the product complex of the gas-phase reaction HfCpCl3 + SiH(OSiH3)3 → Hf(Si(OSiH3)3)Cl3 + CpH (singlet; second reactant: a molecular model of a hydride; surface modeled: silica) was studied in ωB97X-D3(BJ), where its entropy change from the isolated reactants at 298 K and 1 bar equals -182.1 J/(mol K), its Hf···O separation in the additional bonding contact between the reactants equals 2.23 Å, its MBO(Hf–O) for the additional bond between reactants 1 and 2 equals 0.38 and its net Hirshfeld charge on the first reactant moiety equals 0.08 e. the reactant complex (RC) of the oxidative addition Ni(PF3)3(g) + H2O(g) → NiH(OH)(PF3)3(g) (singlet) was studied in ωB97X-D3(BJ), where its entropy change from the isolated reactants at 298 K and 1 bar equals -131.2 J/(mol K) and its net Hirshfeld charge on the first reactant moiety equals -0.20 e. Within ωB97X-D3(BJ), the post-abstraction complex for InCl3 + SiH3 → InCl2 + SiH3Cl (gas phase) (doublet) is found to have an entropy change from the isolated reactants at 298 K and 1 bar of -125.7 J/(mol K), a net Hirshfeld charge on the first reactant moiety of -0.19 e and a summed atomic spin populations Σρ_spin of the reactant 1 fragment of 0.99. Within ωB97X-D3(BJ), the product complex of the gas-phase ligand exchange PtF6 + AlH3 → PtHF5 + AlH2F (triplet) is found to have an entropy change from the isolated reactants at 298 K and 1 bar of -112.7 J/(mol K), a fluorine–aluminum interatomic distance (shorter additional reactant–reactant bond) of 1.75 Å, a MBO(F–Al) for the shorter additional inter-reactant bond of 0.79, a r(F-Al) for the longer additional inter-reactant bond of 1.92 Å, a Mayer bond order of the longer additional F-Al bond between the two reactants of 0.49 and a net Hirshfeld charge on the first reactant moiety of -0.48 e. Within ωB97X-D3(BJ), the reactant complex of the gas-phase protolysis WH2Cp2 + HCOOH → WH(HCOO)Cp2 + H2 (singlet) is found to have an entropy change from the isolated reactants at 298 K and 1 bar of -151.0 J/(mol K) and a net Hirshfeld charge on the first reactant moiety of 0.08 e. the reactant complex of the gas-phase protolysis WH2Cp2 + HI → WHCp2I + H2 (singlet) was studied in ωB97X-D3(BJ), where its entropy change from the isolated reactants at 298 K and 1 bar equals -132.3 J/(mol K) and its net Hirshfeld charge on the first reactant moiety equals 0.11 e. Within ωB97X-D3(BJ), the pre-reactive complex for gas-phase ligand exchange between CuI and SiH2Cl2 to form CuCl and SiH2ClI (singlet) is found to have an entropy change from the isolated reactants at 298 K and 1 bar of -136.2 J/(mol K) and a net Hirshfeld charge on the first reactant moiety of -0.15 e. the product complex of the gas-phase protolysis Mo(CH2CHCH2)Cp(CO)2 + HI → Mo(CH2CHCH2)I(CO)2 + CpH (singlet) was studied in ωB97X-D3(BJ), where its entropy change from the isolated reactants at 298 K and 1 bar equals -151.5 J/(mol K) and its net Hirshfeld charge on the first reactant moiety equals 0.27 e. an intermediate of the gas-phase ligand exchange HfF4 + SiH2Cl2 → HfHF3 + SiHCl2F (singlet, with both the old and the new bonds) was studied in ωB97X-D3(BJ), where its entropy change from the isolated reactants at 298 K and 1 bar equals -154.9 J/(mol K), its Hf···Si separation in the additional bonding contact between the reactants equals 2.90 Å, its MBO(Hf–Si) for the additional bond between reactants 1 and 2 equals 0.19, its Hf···Cl separation in the additional bonding contact between the reactants equals 2.74 Å, its MBO(Hf–Cl) for the additional bond between reactants 1 and 2 equals 0.32 and its net Hirshfeld charge on the first reactant moiety equals -0.08 e. the reactant complex of the gas-phase ligand exchange Ir(MeCp)(chd) + AlH3 → IrH(chd) + AlH2(MeCp) (singlet; chd: 1,3-cyclohexadiene) was studied in ωB97X-D3(BJ), where its entropy change from the isolated reactants at 298 K and 1 bar equals -157.7 J/(mol K), its Ir···Al separation in the additional bonding contact between the reactants equals 2.79 Å, its MBO(Ir–Al) for the additional bond between reactants 1 and 2 equals 0.35 and its net Hirshfeld charge on the first reactant moiety equals 0.37 e. the reactant complex of the gas-phase addition Ta((CH3)3CN)(N(CH3)2)3 + NH3 → Ta((CH3)3CNH)(N(CH3)2)3(NH2) (singlet) was studied in ωB97X-D3(BJ), where its entropy change from the isolated reactants at 298 K and 1 bar equals -130.1 J/(mol K) and its net Hirshfeld charge on the first reactant moiety equals -0.22 e. Within ωB97X-D3(BJ), the product complex of the gas-phase reaction HfCp2Cl2 + HOSiH2OSiH2OH → Hf(OSiH2OSiH2OH)CpCl2 + CpH (singlet; second reactant: a molecular model of a pair of neighbouring silanols; surface modeled: silica) is found to have an entropy change from the isolated reactants at 298 K and 1 bar of -196.5 J/(mol K), a Hf···O separation in the additional bonding contact between the reactants of 2.35 Å, a MBO(Hf–O) for the additional bond between reactants 1 and 2 of 0.32 and a net Hirshfeld charge on the first reactant moiety of 0.12 e.